Calculated properties

ordered LiCdSb0.5P0.5 (space group R3m)
functional: r²SCAN
me* (DOS): 0.069 mₑ
effective conduction band density of states (300 K): 4.6e+17 per cm³
spacing of the two lowest CBs: 1.63 eV
hole mass: 0.29 mₑ
density-of-states mass md* for holes: 0.73 mₑ
effective valence band density of states (300 K): 1.6e+19 per cm³